r2SCAN predicts that F6 Na1 Pt1 (space group R-3, #148) has a resistivity times mean free path along worst axis of 274 ×10⁻¹⁶ Ω m² and a spin polarisation of current of -100 %.
r2SCAN predicts that La1 O14 P5 (space group P2<sub>1</sub>/c, #14) has a r2SCAN gap without the coupling of 6.04 eV.
r2SCAN gives Ti5TaRh4 (space group P4/mmm) a colour CIELAB (L*) of 74, a colour CIELAB (a*) of 3, a colour CIELAB (b*) of 0.00 and a colour CIELAB (C*) of 3.
r2SCAN predicts that Ca1 Ge2 O7 Pu1 (space group C2, #5) has a calculated least direct gap of 1.38 eV and a calculated band gap with spin-orbit coupling of 1.40 eV.
r²SCAN+U predicts that O8 Sr1 V3 (space group C2/m, #12) has an elastic constant (C46) of -8.2 GPa.
r2SCAN predicts that Be1 Rh4 Si2 (space group P4/mmm, #123) has a formation energy of -0.88 eV per atom.
r2SCAN predicts that O1 Sn2 Ti6 (space group I4/mmm, #139) has a volume of 16.2 Å³ per atom.
HSE06 predicts that F8 O2 Re1 Sb1 (space group P2<sub>1</sub>/c, #14) has a calculated least direct gap of 5.64 eV, a calculated band gap with spin-orbit coupling of 5.44 eV and a calculated least direct gap with spin-orbit coupling of 5.49 eV.